First-principles data

- Ni3Ag2CuSn2 (Pmm2), +2% biaxial strain in the (001) plane: MACE-MPA-0 (machine-learned potential) (remark: doubtful: it relaxed to a cell whose proportions differ from the given one's by over 8%) volume per atom 15 Å³/atom